Simulation summary

NaSr2PuTe4 (P2/m) | r2SCAN+rVV10 | centre of gravity of the occupied Te 5p states with respect to the top of the valence band -1.74 eV
Sn4As3Se (C2/m) | r2SCAN+rVV10 | absorptive part of the interband relative permittivity at 3 eV 18 | absorptive part of the interband relative permittivity at 5 eV 3.0
V4CrAl (P2/m) | r2SCAN meta-GGA | electron occupation of the 3d subshell per vanadium atom 4.0 | normalized first moment of the occupied V 3d projected density of states about E_F -1.48 eV | electron occupation of the 3d subshell per chromium atom 5.1 | normalized first moment of the occupied Cr 3d projected density of states about E_F -1.90 eV | electron occupation of the 3p subshell per aluminum atom 2.6 | normalized first moment of the occupied Al 3p projected density of states about E_F -3.22 eV
BaMn(CO3)2 (R-3) | r2SCAN+U | Pugh ratio (K/G) 2.82 | longitudinal sound velocity v_L 5.18 km/s | v_t 2.54 km/s | average sound velocity 2.85 km/s | characteristic Debye temperature Θ 361 K | minimum lattice thermal conductivity κ_min 1.0 W m-1 K-1
EuNiIn4 (Cmcm) | r2SCAN meta-GGA | Ni–In nearest-neighbor distance 2.53 Å | nearest-neighbour In–In distance 2.91 Å | Eu–In nearest-neighbor distance 3.30 Å
Ba2YbInSe5 (Cmc21) | r2SCAN+rVV10 | atomic volume 29.4 Å³/atom
NaAm3I8 (R-3m) | r2SCAN+rVV10 | density of states at the Fermi level 0.79 per eV per atom
Tl6I5Br (C2/m) | r2SCAN+rVV10 | EFG V_zz (Br) -0.56 ×10²¹ V/m² | η_Q(Br) 0.94 | magnitude of e²qQ/h at the Br site 4.17 MHz | highest Br NQR frequency 2.37 MHz
Cu2HgMnSe4 (I-42m) | r2SCAN meta-GGA | atomic volume 23.1 Å³/atom
WNi6Cu (P4/mmm) | r2SCAN meta-GGA | total magnetic moment per atom 0.05 μ_B/atom
Ag2AuTe2 (C2/m) | r2SCAN+rVV10 | Au–Te nearest-neighbor distance 2.74 Å | Ag–Te nearest-neighbor distance 2.77 Å
Gd2Te3 (Pnma) | r2SCAN+rVV10 | electron occupation of the 5d subshell per gadolinium atom 2.0 | electron occupation of the 4f subshell per gadolinium atom 7.1 | centre of gravity of the occupied Gd 4f states with respect to the top of the valence band -5.57 eV | electron occupation of the 5s subshell per tellurium atom 1.7 | centre of gravity of the occupied Te 5s states with respect to the top of the valence band -10.84 eV | electron occupation of the 5p subshell per tellurium atom 4.5
CaLaAgGa (F-43m) | r2SCAN meta-GGA | density of states at the Fermi level 0.70 per eV per atom
Li4RhH4 (I4/m) | r2SCAN meta-GGA | EFG V_zz (H) 0.71 ×10²¹ V/m² | η_Q(H) 0.23 | magnitude of e²qQ/h at the H site 0.049 MHz | highest H NQR frequency 0.040 MHz
KTaS4 (C2/c) | r2SCAN+rVV10 | elastic constant C44 20.0 GPa | elastic constant C55 13.6 GPa | elastic constant C66 3.2 GPa | elastic constant C15 -3.4 GPa | elastic constant C25 4.1 GPa | elastic constant C35 -3.4 GPa
Sr4Ce3NpN8 (R-3m), 237Np Mössbauer spectrum | r2SCAN meta-GGA | Np isomer shift relative to NpAl2 -12 mm/s